With LAK, we obtain for open-framework Si (Si24) (space group Cmcm, orthorhombic) (shear strain of +3.38% between the [010] and [100] directions) a strain energy of 4.537 meV/atom and a shearing stress (τ) of 1.970 GPa.

Calculations on hexagonal MnPdP (space group P-62m, hexagonal) (all spins aligned parallel) with PBEsol yield a V/N of 13 Å3/atom.